Calculated properties

Crystal & System & Functional & Remark & Result \\
\hline
bare TiN(100) & C atom (bonded to 2 H, C and Ru) of intact adsorbed RuCpEt(CO)2, coverage 0.86 per nm² & PBEsol ΔSCF on r2SCAN+rVV10 geometries & its lab check passed, but had no case like this & E$_{B}$(C 1s) (E$_{F}$ = 0, calibrated to one experimental line) 284.59 eV \\
hydroxylated m-HfO$_{2}$(-111) surface with terminal OH, bridging OH and H$_{2}$O coverages of 2.3, 2.3 and 2.3 nm⁻² & C atom (in C8H24N4Ta; bonded to 3 H and N; one of 8 alike) of the adsorbed product of the step O-H* + Ta(NMe2)5 → O-Ta(NMe2)4* + HNMe2, coverage = 0.76/nm2 & HSE06 ΔSCF on r2SCAN+rVV10 geometries & its lab check passed, but had no case like this; the product may have lower forms & binding energy E$_{b}$ of the carbon 1s level with respect to the vacuum level of the surface without adsorbates (calibrated to one measured line) 290.06 eV \\
bare (010) face of beta-Ga$_{2}$O$_{3}$ & C atom (bonded to H and 2 C; one of 3 alike) of intact adsorbed pyridine, coverage = 0.73/nm2 & PBEsol ΔSCF on r2SCAN+rVV10 geometries & its lab check passed, but had no case like this; the surface is metastable, as it has a lower form & binding energy E$_{b}$ of the carbon 1s level with respect to the vacuum level of the surface without adsorbates (calibrated to one measured line) 291.53 eV \\
amorphous Si$_{3}$N$_{4}$ with surface densities of 4.3 F per nm² and 4.3 NH per nm² & C atom (in CO; bonded to O, and to N and Si of the surface) of reacted CO (inserted into a surface Si-N bond), coverage = 0.86/nm2 & HSE06 ΔSCF on r2SCAN+rVV10 geometries & its lab check passed, but had no case like this; one small patch, and a learned potential made the glass; the surface is metastable, as it has a lower form; other products may be lower; less sure, as electrons probably drifted into a level that the hole pulls down & binding energy E$_{b}$ of the carbon 1s level with respect to the vacuum level of the surface without adsorbates (calibrated to one measured line) 292.07 eV \\
hydroxylated α-Al2O3(0001), with 15.3 bridging OH per nm² & C atom (in C4H13AlNO; bonded to 2 H, N and C) of the adsorbed product of the step O-AlH2(NEtMe2)* + H2O → O-AlH(OH)(NEtMe2)* + H2 (earlier: AlH3(NEtMe2) binds at O-H and loses H as H2), coverage 0.73 per nm² & PBEsol ΔSCF on r2SCAN+rVV10 geometries & its lab check passed, but had no case like this; the product may have lower forms & binding energy E$_{b}$ of the carbon 1s level with respect to the vacuum level of the surface without adsorbates (calibrated to one measured line) 290.05 eV \\
adsorbate-free Cu (100) facet & C atom (bonded to O and 2 C, and to Cu of the surface; C-O 1.32 Å, C-C 1.39 to 1.52 Å, C-surface Cu 2.28 Å) of intact adsorbed hexafluoroacetylacetone (enol), coverage = 0.99/nm2 & r2SCAN ΔSCF on r2SCAN+rVV10 geometries & its lab check passed, but had no case like this & E$_{B}$(C 1s) (E$_{F}$ = 0, calibrated to one experimental line) 285.73 eV \\
amorphous HfO2 between Ti3AlC(001) electrodes & C atom (bonded to 6 Ti at 2.08 to 2.13 Å; 3.0 Å from the defect's centre; 2.0 Å into the electrode from the electrode's outer plane) at interstitial O (4.0 Å into the electrode from the electrode's outer plane) in a stack & r2SCAN ΔSCF & atoms' shifts narrowly missed their lab check; one small model of the interface; the stack's own moments are left out & C 1s core-electron binding energy (CEBE) from the Fermi level, with one-line calibration to experiment 282.16 eV; C 1s CLS vs. the average BE in the defect-free electrode interior 0.06 eV \\
a-SiO$_{2}$ carrying 2.1 trimethylsilyloxy groups and 2.1 OH per square nanometre & C atom (in C6H10; bonded to 2 C, and to C of the surface) of reacted 3-hexyne (turned into C7H13 (with CH3 from the slab, on Si)), coverage = 0.69/nm2 & PBEsol ΔSCF on r2SCAN+rVV10 geometries & its lab check passed, but had no case like this; one small patch, and a learned potential made the glass; the surface is metastable, as it has a lower form; other products may be lower & binding energy E$_{b}$ of the carbon 1s level with respect to the vacuum level of the surface without adsorbates (calibrated to one measured line) 289.30 eV \\
O-covered Ir(111) (0.25 ML, fcc sites, 2×2) & C atom (bonded to H and 2 C, and to Ir of the surface) of intact adsorbed (1,3-cyclohexadiene)(methylcyclopentadienyl)iridium, coverage = 0.98/nm2 & PBEsol ΔSCF on r2SCAN+rVV10 geometries & its lab check passed, but had no case like this; partly dissociated, with a bond stretched by over 18%; a bond of the surface opens & E$_{B}$(C 1s) (E$_{F}$ = 0, calibrated to one experimental line) 283.47 eV \\
In$_{2}$O$_{3}$(111) (bixbyite, hydroxylated, bridging OH: 3.4 nm⁻²) & C atom (in C9H17N2Zr; bonded to 3 H and N; 1.8 Å above the adsorbate-free surface's top heavy atom; one of 3 alike) of the adsorbed product of the step O-H* + ZrCp(NMe2)3 → O-Zr(C5H5)(NMe2)2* + HNMe2, coverage = 0.56/nm2 & HSE06 ΔSCF on r2SCAN+rVV10 geometries & its lab check passed, but had no case like this; the product may have lower forms & binding energy E$_{b}$ of the carbon 1s level with respect to the vacuum level of the surface without adsorbates (calibrated to one measured line) 289.89 eV \\
hydrogen-free diamond(100) (2×1) symmetric-dimer surface & surface C atom (bonded to 3 C, and to O of the adsorbate; 0.1 Å above the adsorbate-free surface's top heavy atom) beside reacted EtOH (split into C2H5O (on C) and H (on C)), coverage = 0.99/nm2 & HSE06 ΔSCF on r2SCAN+rVV10 geometries & other products may be lower & binding energy E$_{b}$ of the carbon 1s level with respect to the vacuum level of the surface without adsorbates (calibrated to one measured line) 292.04 eV; XPS chemical shift of C 1s from the substrate component 1.04 eV \\
bare θ-TaN(0001), ending in Ta & C atom (in C4H12NSi; bonded to 3 H and Si, and to Ta of the surface) of reacted SiMe3(NMe2) (split into C4H12NSi (on Ta), CH2 (on Ta) and H (on Ta)), coverage = 1.12/nm2 & PBEsol ΔSCF on r2SCAN+rVV10 geometries & its lab check passed, but had no case like this; the surface is metastable, as it has a lower form; other products may be lower & E$_{B}$(C 1s) (E$_{F}$ = 0, calibrated to one experimental line) 283.95 eV \\